{"compound": "monoclinic HfO2", "space_group": "P21/c", "system": "C on O's site next to Si on Hf's site, charge +1, spin 1/2, on the O site with 4 Hf at a mean 2.20 Å, about C1 symmetry, nucleus: Hf with 7 O at 2.02 to 2.30 Å, 3.19 Å from the atom with the most spin", "method": "DD-PBE0 on HSE06 geometries", "remark": "this charge is never the stable one; the isotropic part lacks core polarization", "isotropic component of the ¹⁷⁷Hf hyperfine tensor [MHz]": 15.0, "¹⁷⁷Hf dipolar HFC A_dip (A∥ = A_iso + 2A_dip) [MHz]": 1.13}